Calculated properties

- glassy InGaZnO₄, O atom (neighbours Ga at 1.84 Å (which has 4 O), In at 2.10 Å (6 O), In at 2.20 Å (5 O)), no defects, quench #5, broadening = 1 eV, energy calibrated to expt. ZnO peak: LAK with a full core hole on r²SCAN geometries (remark: such values missed their lab check; a learned potential made the glass) O K-edge absorption onset at a cross section of 0.25 Mb 531.93 eV, spectral centroid Ec of the oxygen K-edge absorption in the range 528 to 548 eV 538.40 eV, position of the 1st of 4 absorption peaks at the O K edge 533.7 eV, position of the 2nd of 4 oxygen K-edge absorption peaks 535.8 eV, energy position of peak 3 of 4 in the O K-edge absorption spectrum 537.9 eV, O K-edge XANES peak energy (peak 4 of 4) 543.3 eV
- indium gallium oxide (amorphous, 3 In per 1 Ga), O atom (neighbours In at 2.12 Å (which has 6 O), In at 2.17 Å (5 O), In at 2.26 Å (6 O), In at 2.27 Å (5 O); 2.76 Å from the defect) at an O vacancy (charge +2; the missing O was bonded to 2 In and 1 Ga; nearest metals In at 2.4 Å, In at 2.5 Å, Ga at 3.0 Å, In at 3.2 Å and Ga at 3.4 Å), spectral broadening 1 eV, measured ZnO peak used as the energy calibration standard: r²SCAN with half a core hole (remark: such values missed their lab check; a learned potential made the glass) O K-edge absorption onset at a cross section of 0.25 Mb 531.19 eV, spectral centroid Ec of the oxygen K-edge absorption in the range 528 to 548 eV 538.30 eV, position of the 1st of 2 absorption peaks at the O K edge 533.2 eV, position of the 2nd of 2 oxygen K-edge absorption peaks 539.3 eV
- amorphous In-Ga-Zn oxide (In:Ga:Zn = 5:1:3), O atom (of a hydroxyl; neighbours Zn at 2.03 Å (which has 4 O), Zn at 2.08 Å (4 O), In at 2.28 Å (6 O); H at 0.996 Å; 1.0 Å from the defect) at interstitial H (charge +1; as a hydroxyl; nearest metals Zn at 2.3 Å, Zn at 2.6 Å, In at 2.6 Å, In at 2.6 Å and Ga at 2.8 Å), 1 eV broadening, energy scale calibrated to ZnO's measured peak: r²SCAN with a full core hole (remark: such values missed their lab check; a learned potential made the glass) O K-edge absorption onset at a cross section of 0.25 Mb 533.70 eV, spectral centroid Ec of the oxygen K-edge absorption in the range 528 to 548 eV 539.24 eV, oxygen K-shell absorption peak energy Ep (only peak) 538.6 eV
- amorphous In-Zn oxide (In:Zn = 1:1), O atom (neighbours Zn at 1.96 Å (which has 4 O), In at 2.08 Å (6 O), In at 2.17 Å (5 O), Zn at 2.31 Å (5 O); 2.68 Å from the defect) at an O vacancy (charge 0; the missing O was bonded to 2 In and 1 Zn; nearest metals In at 1.7 Å, Zn at 1.7 Å, In at 1.8 Å, Zn at 3.4 Å and Zn at 3.5 Å), 1 eV broadening, energy scale calibrated to ZnO's measured peak: r²SCAN with half a core hole (remark: such values missed their lab check; a learned potential made the glass) O K-edge absorption onset at a cross section of 0.25 Mb 530.80 eV, spectral centroid Ec of the oxygen K-edge absorption in the range 528 to 548 eV 538.34 eV, position of the 1st of 4 absorption peaks at the O K edge 532.9 eV, position of the 2nd of 4 oxygen K-edge absorption peaks 534.6 eV, energy position of peak 3 of 4 in the O K-edge absorption spectrum 537.9 eV, O K-edge XANES peak energy (peak 4 of 4) 542.6 eV
- amorphous In-Ga-Zn-O (In:Ga:Zn = 3:1:1), O atom (neighbours Ga at 1.89 Å (which has 5 O), In at 2.03 Å (4 O), In at 2.17 Å (5 O); 2.61 Å from the defect) at an O vacancy (charge +2; the missing O was bonded to 4 In; nearest metals In at 2.4 Å, Ga at 2.4 Å, In at 2.6 Å, In at 2.7 Å and In at 2.7 Å), spectral broadening 1 eV, measured ZnO peak used as the energy calibration standard: LAK with a full core hole on r²SCAN geometries (remark: such values missed their lab check; a learned potential made the glass; the structure isn't a minimum in HSE06) O K-edge absorption onset at a cross section of 0.25 Mb 531.54 eV, spectral centroid Ec of the oxygen K-edge absorption in the range 528 to 548 eV 538.17 eV, position of the 1st of 3 absorption peaks at the O K edge 533.0 eV, position of the 2nd of 3 oxygen K-edge absorption peaks 538.1 eV, energy position of peak 3 of 3 in the O K-edge absorption spectrum 541.7 eV
- indium gallium oxide (amorphous, 1 In per 1 Ga), O atom (neighbours In at 2.03 Å (which has 6 O), In at 2.07 Å (6 O), In at 2.14 Å (6 O)), no defects, quench #3, broadening = 1 eV, energy calibrated to expt. ZnO peak: r²SCAN with a full core hole (remark: such values missed their lab check; a learned potential made the glass) O K-edge absorption onset at a cross section of 0.25 Mb 531.55 eV, spectral centroid Ec of the oxygen K-edge absorption in the range 528 to 548 eV 538.00 eV, position of the 1st of 2 absorption peaks at the O K edge 533.7 eV, position of the 2nd of 2 oxygen K-edge absorption peaks 538.6 eV
- amorphous In-Ga-Zn-O (In:Ga:Zn = 1:2:1), O atom (neighbours Ga at 1.86 Å (which has 3 O), Ga at 1.89 Å (5 O), Zn at 1.93 Å (4 O); 2.48 Å from the defect) at an O vacancy (charge 0; the missing O was bonded to 2 Ga and 1 Zn; nearest metals Ga at 1.5 Å, Ga at 1.6 Å, Zn at 2.1 Å, Zn at 3.4 Å and Ga at 3.5 Å), spectral broadening 1 eV, measured ZnO peak used as the energy calibration standard: r²SCAN with half a core hole (remark: such values missed their lab check; a learned potential made the glass) O K-edge absorption onset at a cross section of 0.25 Mb 532.00 eV, spectral centroid Ec of the oxygen K-edge absorption in the range 528 to 548 eV 539.32 eV, position of the 1st of 4 absorption peaks at the O K edge 534.4 eV, position of the 2nd of 4 oxygen K-edge absorption peaks 536.4 eV, energy position of peak 3 of 4 in the O K-edge absorption spectrum 538.6 eV, O K-edge XANES peak energy (peak 4 of 4) 543.5 eV
- amorphous In-Ga-Zn oxide (In:Ga:Zn = 1:1:4), O atom (neighbours Zn at 1.87 Å (which has 3 O), Zn at 2.02 Å (5 O), Zn at 2.06 Å (4 O), Zn at 2.14 Å (5 O)), defect-free, quenched sample 1, 1 eV broadening, energy scale calibrated to ZnO's measured peak: r²SCAN with a full core hole (remark: such values missed their lab check; a learned potential made the glass) O K-edge absorption onset at a cross section of 0.25 Mb 531.63 eV, spectral centroid Ec of the oxygen K-edge absorption in the range 528 to 548 eV 538.54 eV, position of the 1st of 4 absorption peaks at the O K edge 533.7 eV, position of the 2nd of 4 oxygen K-edge absorption peaks 536.2 eV, energy position of peak 3 of 4 in the O K-edge absorption spectrum 538.8 eV, O K-edge XANES peak energy (peak 4 of 4) 544.7 eV
- amorphous In-Ga-Zn oxide (In:Ga:Zn = 2:1:1), O atom (neighbours Zn at 1.99 Å (which has 4 O), Ga at 2.03 Å (5 O), In at 2.13 Å (5 O), In at 2.15 Å (5 O)), defect-free, quenched sample 1, 1 eV broadening, energy scale calibrated to ZnO's measured peak: r²SCAN with half a core hole (remark: such values missed their lab check; a learned potential made the glass) O K-edge absorption onset at a cross section of 0.25 Mb 531.99 eV, spectral centroid Ec of the oxygen K-edge absorption in the range 528 to 548 eV 538.75 eV, position of the 1st of 4 absorption peaks at the O K edge 534.6 eV, position of the 2nd of 4 oxygen K-edge absorption peaks 539.1 eV, energy position of peak 3 of 4 in the O K-edge absorption spectrum 541.4 eV, O K-edge XANES peak energy (peak 4 of 4) 546.5 eV
- amorphous In-Ga-Zn-O (In:Ga:Zn = 1:3:2), O atom (neighbours Ga at 1.90 Å (which has 3 O), Ga at 1.91 Å (4 O), Zn at 2.17 Å (5 O), In at 2.19 Å (5 O); 2.96 Å from the defect) at an O vacancy (charge 0; the missing O was bonded to 1 In and 2 Ga; nearest metals Ga at 1.5 Å, Ga at 1.6 Å, In at 2.7 Å, Zn at 3.3 Å and In at 3.5 Å), spectral broadening 1 eV, measured ZnO peak used as the energy calibration standard: r²SCAN with a full core hole (remark: such values missed their lab check; a learned potential made the glass) O K-edge absorption onset at a cross section of 0.25 Mb 532.52 eV, spectral centroid Ec of the oxygen K-edge absorption in the range 528 to 548 eV 538.75 eV, position of the 1st of 3 absorption peaks at the O K edge 534.9 eV, position of the 2nd of 3 oxygen K-edge absorption peaks 537.6 eV, energy position of peak 3 of 3 in the O K-edge absorption spectrum 545.6 eV
- amorphous In-Ga-Zn oxide (In:Ga:Zn = 1:1:2), O atom (of a hydroxyl; neighbours In at 2.17 Å (which has 5 O), Zn at 2.26 Å (6 O), In at 2.27 Å (5 O); H at 0.971 Å; 0.97 Å from the defect) at interstitial H (charge +1; as a hydroxyl; nearest metals In at 2.5 Å, In at 2.6 Å, Zn at 2.7 Å, In at 2.8 Å and Zn at 2.8 Å), 1 eV broadening, energy scale calibrated to ZnO's measured peak: r²SCAN with a full core hole (remark: such values missed their lab check; a learned potential made the glass) O K-edge absorption onset at a cross section of 0.25 Mb 533.20 eV, spectral centroid Ec of the oxygen K-edge absorption in the range 528 to 548 eV 539.04 eV, position of the 1st of 2 absorption peaks at the O K edge 535.0 eV, position of the 2nd of 2 oxygen K-edge absorption peaks 538.3 eV
- amorphous In-Ga-Zn oxide (In:Ga:Zn = 10:1:1), O atom (neighbours Zn at 1.94 Å (which has 4 O), In at 2.03 Å (4 O), In at 2.03 Å (6 O)), defect-free, quenched sample 4, rearranged to a lower form, 1 eV broadening, energy scale calibrated to ZnO's measured peak: r²SCAN with a full core hole (remark: such values missed their lab check; a learned potential made the glass) O K-edge absorption onset at a cross section of 0.25 Mb 531.25 eV, spectral centroid Ec of the oxygen K-edge absorption in the range 528 to 548 eV 538.34 eV, position of the 1st of 2 absorption peaks at the O K edge 532.7 eV, position of the 2nd of 2 oxygen K-edge absorption peaks 536.0 eV
- amorphous In-Ga-Zn-O (In:Ga:Zn = 3:1:2), O atom (neighbours Zn at 1.89 Å (which has 4 O), In at 2.06 Å (5 O), In at 2.14 Å (5 O), In at 2.52 Å (6 O); 3.4 Å from the defect) at an O vacancy (charge 0; the missing O was bonded to 2 In, 1 Ga and 1 Zn; nearest metals In at 1.5 Å, In at 1.7 Å, Ga at 2.3 Å, Zn at 2.9 Å and Ga at 3.4 Å), spectral broadening 1 eV, measured ZnO peak used as the energy calibration standard: r²SCAN with half a core hole (remark: such values missed their lab check; a learned potential made the glass; includes a lasting rearrangement of the glass) O K-edge absorption onset at a cross section of 0.25 Mb 531.28 eV, spectral centroid Ec of the oxygen K-edge absorption in the range 528 to 548 eV 538.68 eV, position of the 1st of 4 absorption peaks at the O K edge 533.6 eV, position of the 2nd of 4 oxygen K-edge absorption peaks 537.4 eV, energy position of peak 3 of 4 in the O K-edge absorption spectrum 540.4 eV, O K-edge XANES peak energy (peak 4 of 4) 546.9 eV
- amorphous In-Ga-Zn-O (In:Ga:Zn = 5:1:6), O atom (neighbours Zn at 2.00 Å (which has 4 O), In at 2.04 Å (4 O), Zn at 2.05 Å (4 O)), no defects, quench #4, broadening = 1 eV, energy calibrated to expt. ZnO peak: r²SCAN with half a core hole (remark: such values missed their lab check; a learned potential made the glass) O K-edge absorption onset at a cross section of 0.25 Mb 530.60 eV, spectral centroid Ec of the oxygen K-edge absorption in the range 528 to 548 eV 538.30 eV, position of the 1st of 3 absorption peaks at the O K edge 533.9 eV, position of the 2nd of 3 oxygen K-edge absorption peaks 536.7 eV, energy position of peak 3 of 3 in the O K-edge absorption spectrum 544.7 eV
- amorphous In-Ga-Zn oxide (In:Ga:Zn = 2:2:1), O atom (neighbours Ga at 1.83 Å (which has 4 O), In at 2.24 Å (6 O), In at 2.24 Å (6 O)), defect-free, quenched sample 2, 1 eV broadening, energy scale calibrated to ZnO's measured peak: r²SCAN with half a core hole (remark: such values missed their lab check; a learned potential made the glass) O K-edge absorption onset at a cross section of 0.25 Mb 531.90 eV, spectral centroid Ec of the oxygen K-edge absorption in the range 528 to 548 eV 538.33 eV, position of the 1st of 4 absorption peaks at the O K edge 534.0 eV, position of the 2nd of 4 oxygen K-edge absorption peaks 535.3 eV, energy position of peak 3 of 4 in the O K-edge absorption spectrum 538.9 eV, O K-edge XANES peak energy (peak 4 of 4) 544.4 eV
- amorphous In-Ga-Zn-O (In:Ga:Zn = 4:2:3), O atom (of a hydroxyl; neighbours In at 2.08 Å (which has 6 O), In at 2.20 Å (5 O); H at 0.971 Å; 0.97 Å from the defect) at interstitial H (charge +1; as a hydroxyl; nearest metals Ga at 2.4 Å, Zn at 2.5 Å, In at 2.5 Å, Zn at 2.7 Å and In at 2.7 Å), spectral broadening 1 eV, measured ZnO peak used as the energy calibration standard: r²SCAN with a full core hole (remark: such values missed their lab check; a learned potential made the glass) O K-edge absorption onset at a cross section of 0.25 Mb 533.09 eV, spectral centroid Ec of the oxygen K-edge absorption in the range 528 to 548 eV 539.29 eV, position of the 1st of 2 absorption peaks at the O K edge 535.0 eV, position of the 2nd of 2 oxygen K-edge absorption peaks 537.9 eV